{"compound": "reaction Al(N(CH3)2)* + H* → Al* + HN(CH3)2* on Al-terminated Al3Ta(110)", "method": "harmonic transition-state theory on rev-vdW-DF2", "remark": "this method missed its lab check on barriers", "log10 of the reverse rate constant in s⁻¹ at 300 °C, per site at unit coverages": 3.2}
{"compound": "non-crystalline InGaZnO4", "system": "reaction In-O + H2O → In-OH + H-O of one molecule with one In-O bond, at one 2.27 Å bond picked as typical, with the attacked In bonded to 6 O, and the leaving O to 2 Ga, 1 Zn and 1 In at angles of 95°, 96° and 96° to the bond", "method": "rev-vdW-DF2 on r2SCAN+rVV10 geometries", "remark": "the same calculation in r2SCAN+rVV10 missed its lab check on reaction energies; a learned potential made the glass; other bonds change too; the search is unsure in glasses with a metal; the attacked bond doesn't fully break", "product-state energy with the free molecule plus empty glass as the zero of energy (negative = more stable) [eV]": 0.76}
{"compound": "bixbyite indium oxide", "space_group": "Ia-3", "system": "phosphorus interstitial (P_i)", "method": "r2SCAN with HSE06 band edges", "remark": "a lower state may be missing; an unsure finite-size correction", "0–0 transition energy for hole capture starting from charge state +3 [eV]": 1.94, "E_rel (h⁺ capture at q = +3) [eV]": 2.16, "mean phonon energy of the q → q + 1 hole-capture transition with q = +3 [meV]": 39, "lower limit on the Huang–Rhys factor for hole capture by a center of charge +3": 55.1, "classical NMP hole-capture barrier (initial charge state +3) [eV]": 0.01}
{"compound": "gaseous ZrH(NHMe)3", "system": "name: hydridotris(methylamido)zirconium", "method": "r2SCAN-D4//ωB97X-D3(BJ)", "remark": "not checked against measurements; the ion is at best metastable", "adiabatic electron affinity (EA_a) [eV]": -0.18, "anion VDE [eV]": 0.32}
{"compound": "cobalt (Co)", "space_group": "P6_3/mmc", "system": "decohesion at a (0001) layer of vanadium atoms substituting for cobalt, 4.78 V atoms/nm² (1 per 4 primitive surface cells), charge-neutral supercell, cleaved between atomic layers 1.98 Å apart", "method": "DFT-PBEsol", "tensile stress across the cleavage plane when rigidly opened by 0.25 Å [GPa]": 28.4, "tensile stress across the cleavage plane when rigidly opened by 0.45 Å [GPa]": 35.8, "tensile stress across the cleavage plane when rigidly opened by 0.55 Å [GPa]": 36.5, "tensile stress across the cleavage plane when rigidly opened by 0.65 Å [GPa]": 36.0, "tensile stress across the cleavage plane when rigidly opened by 0.9 Å [GPa]": 31.5, "tensile stress across the cleavage plane when rigidly opened by 1.4 Å [GPa]": 19.4}
{"compound": "Ru_3 on bare Ge(100)-p(2×2) with tilted (buckled) dimers", "system": "lowest-energy configuration found, surface reaction allowed", "method": "DFT-PBEsol", "remark": "the same calculation in r2SCAN+rVV10 missed its lab check; an atom lies within the surface; may include a change of the surface itself; it reacts with the surface, and a lower structure may well be missing", "energy per atom to break the cluster up completely into isolated adatoms on the surface [eV]": 1.78}
{"compound": "bare Si(100), with buckled dimers (p(2×2))", "system": "F atom (bonded to Si of the surface) of reacted BF3 (split into BF2 (on Si) and F (on Si)), coverage 0.85 per nm²", "method": "HSE06 ΔSCF on r2SCAN+rVV10 geometries", "remark": "not checked against measurements; other products may be lower", "F 1s XPS chemical shift referenced to the F atom bonded to B in the free BF3 molecule [eV]": -4.30}
{"compound": "an O vacancy near the interface of amorphous Al2O3 on amorphous SiO2", "system": "6.1 Å into the amorphous SiO2 from interface 1, total charge 0, reaction: among the atoms of Si-Si + H2, a step that breaks H-H and forms Si-H and Si-H", "method": "r2SCAN+rVV10", "remark": "one path at one site in one model; a more direct path may be much lower; may include a change elsewhere in the stack; not checked against measurements", "transition-state energy, ETS, with the bare neutral site and H2 in the gas phase as the energy zero [eV]": 0.90}
{"compound": "the reaction CCN* → CN* + C* on Al-terminated Al3Ti(110)", "method": "rev-vdW-DF2", "remark": "a much lower path may exist", "C–C distance at the transition state (breaking bond) [Å]": 2.18, "magnitude of the imaginary vibrational wavenumber at the saddle point, slab kept rigid [cm-1]": 311, "q_Bader(ads) at the TS [e]": -4.16, "zero-point vibrational energy correction to the forward reaction barrier [eV]": -0.09}
{"compound": "Al-doped 3C-SiC (F-43m) with 6.25% of the C sites substituted (3.0×10²¹ cm⁻³)", "system": "periodically repeated neutral dopants, lattice constants fixed at the undoped r2SCAN values, no SOC", "method": "TASK on r2SCAN geometries", "remark": "not checked against measurements; its carriers are neither clearly free nor bound; the valence band edge is ill-defined", "computed mean energy of the second-lowest majority-spin impurity band in the gap (above the valence band edge) [eV]": 1.13, "computed bottom of the second-lowest majority-spin impurity band in the gap (above the valence band edge) [eV]": 0.74, "computed top of the second-lowest majority-spin impurity band in the gap (above the valence band edge) [eV]": 1.50, "filling of the second-lowest majority-spin impurity band in the gap [%]": 98, "share on Al of the second-lowest majority-spin impurity band in the gap [%]": 20, "neighbor-atom character around Al of the second-lowest in-gap impurity band in the majority-spin channel [%]": 29}
{"compound": "a-In–Ga–Zn–O with cation ratio In:Ga:Zn = 2:1:2", "system": "O atom (neighbours Ga at 1.97 Å (which has 3 O), Zn at 2.01 Å (4 O), In at 2.15 Å (4 O), In at 2.32 Å (6 O); 2.5 Å from the defect) at an O vacancy (charge 0; the missing O was bonded to 1 In, 1 Ga and 1 Zn; nearest metals Ga at 1.5 Å, Zn at 1.6 Å, In at 2.2 Å, Zn at 3.3 Å and Zn at 3.4 Å)", "method": "r2SCAN ΔSCF", "remark": "not checked against measurements; a learned potential made the glass", "EB(O 1s) − ⟨EB(O 1s, defect-free film)⟩ [eV]": 0.13}
{"compound": "the reaction BN(CH3)2* → N(CH3)2* + B* on W(110)", "method": "RPBE//rev-vdW-DF2", "activation energy (Ea) relative to the adsorbed reactant state [eV]": 1.29}
{"compound": "gas-phase dissociative ionization e⁻ + ZrCl3(NEt2) → ZrCl2(NEt2) + Cl⁺ + 2 e⁻", "method": "PBE0-D3(BJ)//ωB97X-D3(BJ)", "remark": "not checked against measurements", "Eth (thermochemical, 0 K) [eV]": 17.96}
{"compound": "non-crystalline HfSiO4", "system": "reaction Hf-O + H2 → Hf-H + H-O of one molecule with one Hf-O bond, for cleavage of one 2.1 Å bond selected for a low transition-state energy, where the attacked Hf has 5 O neighbors and the departing O has 3 Hf neighbors, with angles of 97° and 108° to the bond at that O", "method": "PBE0-D3(BJ) on r2SCAN+rVV10 geometries", "remark": "the same calculation in r2SCAN+rVV10 missed its lab check on reaction energies; a learned potential made the glass; the search is unsure in glasses with a metal; the attacked bond doesn't fully break", "product-state energy with the free molecule plus empty glass as the zero of energy (negative = more stable) [eV]": 0.83}
{"compound": "CuAl", "space_group": "C2/m", "system": "Cu randomly substituted for Al, 12% of Al sites, equivalent to 6.0 per 100 total lattice sites, no thermal vibrations, isotropic average", "method": "LDA + Kubo-Greenwood on PBEsol geometries", "remark": "not checked against measurements", "residual electrical resistivity [μΩ cm]": 14.4, "concentration-normalised residual resistivity of the defects [μΩ cm per % of sites]": 2.4}
{"compound": "hcp Ru(0001) / 7 atomic planes of N-terminated WC-type TaN(0001) / hcp Ru(0001) junction", "system": "films in order from the bottom, supercell of 16/13/16 surface cells, strained ≤ 1.4% to match, close-packed rows of each film at 14° then 14° to those of the film below", "method": "PBEsol + Landauer transport", "remark": "the same calculation in r2SCAN missed its lab check on sharp joins of pure metals; an idealized interface", "area-normalized resistance [fΩ m²]": 8.56, "average electron reflection coefficient [%]": 93.5, "Landauer conductance per unit area [×10¹⁵ S/m²]": 0.1092}
{"compound": "(0001) surface of β-Si3N4 covered with NH2 (6.0 nm⁻²) and NH (6.0 nm⁻²)", "system": "reaction N-H* + SiHCl3 → N-SiCl3* + H2 (first ligand exchange), cell area 1.50 nm²", "method": "transition-state theory on rev-vdW-DF2//r2SCAN+rVV10", "remark": "r2SCAN+rVV10 missed its lab check on barriers", "log_10 r for barrier crossing from the gas phase (r in s⁻¹ per unoccupied site, p = 1 Torr, T = 100 °C)": -8.2, "log_10 r for barrier crossing from the gas phase (r in s⁻¹ per unoccupied site, p = 1 Torr, T = 200 °C)": -6.4, "log_10 r for barrier crossing from the gas phase (r in s⁻¹ per unoccupied site, p = 1 Torr, T = 300 °C)": -5.3, "log_10 r for barrier crossing from the gas phase (r in s⁻¹ per unoccupied site, p = 1 Torr, T = 400 °C)": -4.4, "log10(k/s⁻¹) from the adsorbed state at 100 °C": -3.1, "log10(k/s⁻¹) from the adsorbed state at 200 °C": 0.1}
{"compound": "pristine Ta(110)", "system": "C atom (in C8H10O2Ru; bonded to 3 C and Ru; one of 2 alike) of the adsorbed product of the step Ru(dmbd)(CO)3 → Ru(dmbd)(CO)2* + CO* (dmbd = 2,3-dimethylbutadiene), adsorbate coverage of 0.81 per nm²", "method": "r2SCAN ΔSCF on r2SCAN+rVV10 geometries", "remark": "its lab check passed, but had no case like this; the product may have lower forms; a charge-transfer final state, so the main line may lie higher", "EB(C 1s) (EF = 0, calibrated to one experimental line) [eV]": 284.75}
{"compound": "pristine Cu(111)", "system": "Cl atom (bonded to 3 Cu of the surface) of the adsorbed product of the step MoOCl4 → MoOCl3* + Cl*, adsorbate coverage of 1.14 per nm²", "method": "RPBE ΔSCF on r2SCAN+rVV10 geometries", "remark": "not checked against measurements; may be in another magnetic state; the product may have lower forms", "Cl 2p3/2 XPS chemical shift referenced to Cl bonded to Mo in the free MoOCl4 molecule after addition of the adsorbate-free surface's work function [eV]": -2.80}
{"compound": "gas-phase dissociative electron attachment e⁻ + Cu(hfac)(vtms) → Cu(hfac)⁻ + SiMe3(vinyl)", "system": "hfac: hexafluoroacetylacetonato, vtms: vinyltrimethylsilane", "method": "ωB97M-V//ωB97X-D3(BJ)", "remark": "not checked against measurements", "Eth (thermochemical, 0 K) [eV]": 0.26}
{"compound": "interstitial H near the interface of Si4O5N2 on Si(001)", "system": "2.4 Å into the Si from interface 1, bonded to 2 Si at charge +1, bonded to 1 Si at charge -1, Fermi level at the VBM of Si, against H2 molecules", "method": "HISS", "remark": "one site in one model; its depth differs with its charge; not checked against measurements", "formation energy for a defect charge of +1 [eV]": 0.42, "formation energy for a defect charge of -1 [eV]": 2.66}
{"compound": "polar orthorhombic Pca2₁ ZrO2 with Y on an Zr site paired with a vacant O site at the 180° domain wall on (100)", "system": "defect complex of charge +1 at (0, 0, 0) and (0.25, -0.25, 0.25) in the paraelectric parent cell, 3-coordinated O site, one per 51 Å² of wall, tetragonal pattern unreversed, polar layers unshifted, oxygen staying within its cation tetrahedron as the wall advances", "method": "r2SCAN+rVV10", "remark": "not checked against measurements; the defect changes its form as the wall passes; a layer can be half reversed, so the wall's places are only nominal; the wall slides freely from some places; the fixed cell favours places midway through a step; depends on the cell's width; uncorrected for its images' field, which can attract the wall", "overall energy barrier for the domain wall to pass the defect, easier direction [eV]": 0.718, "largest overall uphill energy for the domain wall to get past the defect, harder of the two directions [eV]": 0.814}
{"compound": "the gas-phase addition WOCl4 + SiH4 → W(SiH3)(OH)Cl4", "method": "transition-state theory with Eckart tunneling on ωB97M-V//ωB97X-D3(BJ)", "remark": "not checked against measurements; may be far slower at low pressure", "log₁₀[k∞(100 °C)/(cm³ molec⁻¹ s⁻¹)]": -41.4, "log₁₀[k∞(200 °C)/(cm³ molec⁻¹ s⁻¹)]": -35.6, "log₁₀[k∞(300 °C)/(cm³ molec⁻¹ s⁻¹)]": -31.7, "log₁₀[k∞(400 °C)/(cm³ molec⁻¹ s⁻¹)]": -28.9}
{"compound": "bare Ru(0001)", "system": "reaction OctPO3H2 → C8H18O3P* + H* (by C-H scission; OctPO3H2 = octylphosphonic acid), 1.57 nm² cell", "method": "optB88-vdW//r2SCAN+rVV10", "remark": "r2SCAN+rVV10 missed its lab check on barriers; crowded by its periodic images", "ΔE‡ (from the adsorbed state) [eV]": 0.83, "energy of the transition state with respect to the separated reactants [eV]": -1.22}